SrO2 (Pnma, orthorhombic) / r²SCAN+rVV10 / density 4.47 g/cm³ / energy above competing phases 29 meV/atom / cohesive energy 4.68 eV/atom [experimental value: SrO2 (I4/mmm): density = 4.78 g/cm³]
ordered Sr0.5Ca0.5O (R-3m, rhombohedral) / r2SCAN / density 4.30 g/cm³ / energy above competing phases 29 meV/atom / cohesive energy 5.45 eV/atom
LuTa3C3N (P4/nmm, tetragonal) / LDA / density 14.34 g/cm³ / states at Fermi level 0.26 per eV per atom
InSeBr (P3m1, trigonal) / r²SCAN+rVV10 / density 4.78 g/cm³ / energy above competing phases 58 meV/atom / cohesive energy 3.07 eV/atom [experimental value: InSeBr (CdCl2 type, R-3m): density = 5.11 g/cm³ (experimental density, not X-ray)]